DFT results

Lu2BiO2, (101) film, ~7 Å thick, indexed on the ordered crystal's axes
functional: HSE12+SOC
computed band gap: 0.00 eV

tetragonal CaPtPdGa2 (P4/nmm, No. 129), (100) surface plane, slab thickness = 4.1 Å
functional: DFT-HSE06
computed band gap: 0.00 eV

NiAgBi2 (P-3m1), (10-10) surface, 11.1 Å film
functional: DFT-HSE06
computed band gap: 0.00 eV

monoclinic AcHO2 (P21/m, No. 11)
functional: DFT-HSE06
computed band gap: 4.71 eV

monoclinic Ca3RhSn3 (C2/m, No. 12)
functional: HISS
computed band gap: 0.00 eV

tetragonal CaCo4As2 (P42/mnm, No. 136)
functional: HISS
computed band gap: 0.00 eV

monoclinic Zr4CO (P2/m, No. 10)
functional: MS-B86bl
computed band gap: 0.00 eV

monoclinic NbPt2SeS2Te3 (Cm, No. 8)
functional: DFT-HSE06
computed band gap: 0.00 eV

orthorhombic Zn3In (Cmcm, No. 63), (010) surface plane, slab thickness = 12.6 Å
functional: DFT-PBEsol
computed band gap: 0.00 eV

AgCu3Au4Sn4 (C2/m), (010) surface, 6.5 Å film
functional: DFT-HSE06
computed band gap: 0.00 eV

Ti2Ag (I4/mmm), (101) surface, 14.1 Å film
functional: DFT-HSE06
computed band gap: 0.00 eV

monoclinic ScNbFeSiGe (Cm, No. 8)
functional: HISS+SOC
computed band gap: 0.00 eV

cubic CaTiIrGa (F-43m, No. 216)
functional: TM
computed band gap: 0.75 eV

monoclinic LaAl3O6 (C2/c, No. 15), (001) surface plane, slab thickness = 8.2 Å
functional: r2SCAN+D3(BJ)-ATM
computed band gap: 3.77 eV

16H polytype of CdI2 (P63mc, No. 186), sheet, 2 layers thick
functional: HLE16
computed band gap: 3.30 eV
experiment: bulk CdI2 (phase not stated): band gap 3.5 eV

rhombohedral W2PtAl3 (R-3m, No. 166)
functional: vdW-DF3-opt2
computed band gap: 0.00 eV